Calculations on a Hf atom (in C16H41HfN4; bonded to 4 N, and to O of the surface) of reacted Hf(NEt2)4 (turned into C16H41HfN4 (with H from the slab, on O)) on α-cristobalite SiO2(101) with 4.9 single silanols per nm² (coverage 0.61 per nm²) with r2SCAN+rVV10 (remark: other products may be lower) yield a shortest bond length Hf-N of 2.03 Å, a longest bond length Hf-N of 2.45 Å, a bond length Hf-O (to the surface) of 2.12 Å and a height above the adsorbate-free surface's top heavy atom of 2.3 Å.